Computed values

formula & space group & case & theory & remark & conduction-band effective mass [m_0] \\
\hline
Cs2KCoH6 & Fm-3m & - & r²SCAN+SOC & - & 1.08 \\
BaAuO4 & P-1 & - & LAK & doubtful & 1.39 \\
GeSn3S7Se & P3m1 & - & mTASK & - & 0.59 \\
Cu2InBSe4 & I-4 & - & DFT (LDA) & - & 0.08 \\
InGa2BP3Sb & Amm2 & - & r²SCAN+SOC & - & 0.29 \\
Ba4PI2Br3 & Cm & - & DFT (LDA) & - & 0.47 \\
YInN2 & I4_1/amd & - & DFT-r2SCAN & - & 0.20 \\
Ba2SnF6 & Immm & - & DFT-PBEsol & - & 0.97 \\
RbNa5H6 & P-62m & - & DFT-PBEsol & - & 0.55 \\
ordered In0.5Al0.5N & P3m1 & +1% uniaxial strain along [0001] & DFT-PBEsol & - & 0.14 \\
K2Pd3Te4 & Fmmm & - & HLE17 & - & 0.55 \\
Au2ZnGeS4 & I-4 & - & mBJ & - & 0.17 \\
NaCu3TiS4 & P-43m & - & DFT-r2SCAN & - & 1.63 \\
BaGa2O4 & P6322 & - & MVS & - & 0.40 \\
SbAsS2F2 & Pmn2_1 & - & optB88-vdW & - & 0.51 \\
CsK2I3 & P-3m1 & - & vdW-DF2 & - & 0.33 \\
CsLiMgO2 & C2/m & - & r²SCAN+rVV10 & - & 0.70 \\
HfSnGe2O8 & C2/m & - & DFT-PBEsol & - & 0.28 \\
ordered Hf0.2Zr0.8S2 & C2/m & - & r²SCAN+rVV10 & doubtful & 0.67 \\
Pb3GeO8 & R-3 & - & MVS & doubtful: the gap is so narrow that the bands may be inverted & 0.13 \\
Ca2SCl2 & R-3m & - & rev-vdW-DF2 & - & 0.82 \\
AlVO4 & Cmcm & - & MGGAC & doubtful & 2.47 \\
PbCdSe2 & P-4m2 & - & DFT-r2SCAN & - & 0.70 \\
Zn5S4Te & Imm2 & - & DFT-r2SCAN & - & 0.18 \\
Li3H3As2 & Pm & - & DFT (LDA) & - & 0.53 \\
Au2GaBS4 & I-4 & - & mTASK & - & 0.18 \\
Pb4AtI7 & Cm & - & rVV10 & - & 0.29 \\
SrHOI & P6_3mc & - & DFT-r2SCAN & - & 0.36 \\
Al2In2BiAsSb2 & Fmm2 & - & TPSS & doubtful: the gap is so narrow that the bands may be inverted & 0.02 \\
Sc2CF2 & P-3m1 & - & DFT-r2SCAN & - & 0.65 \\
Na6OS2 & P-3m1 & - & PBEsol+D3(BJ) & - & 0.25 \\
Al6As5Sb & P3m1 & - & vdW-DF3-opt2 & - & 0.32 \\